Compound, Space group, Case, Theory, Result
W₃Ta, Fm-3m, -, DFT-r2SCAN, density of states within about 0.4 eV of the Fermi energy 0.386 states/eV per atom
Ti, P6/mmm, -, r2SCAN+rVV10, density of states within about 0.4 eV of the Fermi energy 1.029 states/eV per atom
NbTaBi₂O₈, P2, 1:1 superlattice, MACE-MPA-0 (machine-learned potential), Debye temperature from elastic constants 322.6 K
CuPtAl3, P2/c, 2 + 2 superlattice, DFT-PBEsol, ΔEf -0.60 eV/atom
IrMnHf₂, Fm-3m, -, PBEsol+DMFT, largest paramagnetic-state d-shell local moment at long times 0.105 μB; max. d-shell μ_inst 1.726 μB; QP mass enhancement 1.149
GaNi₃Te₂, -, "sheet, bilayer, one layer rotated by 180°, Te directly above Ga", r2SCAN+D3(BJ), calculated E_gap 0.00 eV
Cu₂Zr₂SiGeP₂, P-4m2, 1:1 superlattice, DFT-r2SCAN, mass per unit volume 6.346 g/cm^3; mean nearest-neighbour distance 2.523 angstrom; lattice parameter a 3.605 angstrom; c-axis lattice parameter 9.508 angstrom; average bond length from Si to its 8 closest atoms 2.694 angstrom; average bond length from Ge to its 8 closest atoms 2.694 angstrom
LiNbO3-type SnZnO₃, R3c, -, DFT-HSE06, electron band mass 0.23 m_e